{"formula": "C", "sg": "Fd-3m, #227", "case": "Mg-C pair (Mg_C–C_i), in its lowest form at each charge", "xc": "DD-r2SCAN", "(−1/−2) level relative to the valence band maximum [eV]": 4.68, "shift per unit pressure of the (-1/-2) defect level measured from the valence band edge, ET − EV [meV/GPa]": 2, "pressure coefficient of EC − ε(-1/-2) [meV/GPa]": 3}
{"formula": "BiSbTe3", "sg": "P2/m, #10", "case": "Sn incorporated on the Bi sublattice, an ordered alloy", "xc": "DD-RSH-CAM + a hydrogenic model with r2SCAN's band mass", "remark": "an unsure finite-size correction; spin-orbit coupling matters here, and is left out; this method missed its lab check", "(0/−1) level relative to the valence band maximum [eV]": 0.00, "(0/−1) level's depth below the conduction band minimum [eV]": 0.47}
{"formula": "MgSe8Zn7", "sg": "F-43m, #216", "case": "K incorporated on the Mg sublattice, an ordered alloy", "xc": "DD-RSH-CAM", "remark": "a charge may not be stable; this method missed its lab check", "(+3/+1) level relative to the valence band maximum [eV]": 0.10, "(+3/+1) level's depth below the conduction band minimum [eV]": 3.10, "(+1/0) level relative to the valence band maximum [eV]": 0.92, "(+1/0) level's depth below the conduction band minimum [eV]": 2.28, "(0/−1) level relative to the valence band maximum [eV]": 0.98, "(0/−1) level's depth below the conduction band minimum [eV]": 2.22}
{"formula": "rhombohedral LaAlO3", "sg": "R-3c", "case": "N on O's site next to N on O's site, in its lowest form at each charge", "xc": "DFT-HSE06", "remark": "not checked against measurements", "(+3/+2) level relative to the valence band maximum [eV]": 1.71}